rupture of the Si–N linkage of Si(NH₂)₃-NHSiH₃, a molecular model of silicon nitride, by F⁻ together with NH₄⁺ in aqueous medium, associative mechanism, 3 additional explicit waters, preformed etchant complex at 1 mol/L by ωB97M-V/C-PCM//B3LYP-D4 (remark: this method missed its lab check; in ωB97M-V/SMD it lies below a neighboring minimum, so is no barrier from that side) -> TS3 free energy vs. free reactants (Si-N bond rupture, 25 °C) 27.4 kJ/mol
methylated a-SiO₂ (SiOCH model) with 2.8 Si-CH₃ and 1.4 OH per nm², reaction C4H12NSi* + H2O → C4H13NOSi + H* at a full inhibitor layer of bis(dimethylamino)dimethylsilane (bound by SiMe2(NMe2)2 + H* → SiC4H12N* + C2H7N; 0.7 per nm²), 1.45 nm² supercell by optB88-vdW//r²SCAN+rVV10 (remark: r2SCAN+rVV10 missed its lab check on layers' densities and losses; one patch of a glass that a learned potential made; the slab may have a lower form) -> activation barrier from the adsorbed state 1.56 eV, ΔE_TS (vs. separated reactants) 1.22 eV, reaction energy with the products still adsorbed, referenced to the separated reactants -0.20 eV, energy of the separated products relative to the separated reactants 0.79 eV, reaction energy for desorption of the gaseous product 1.00 eV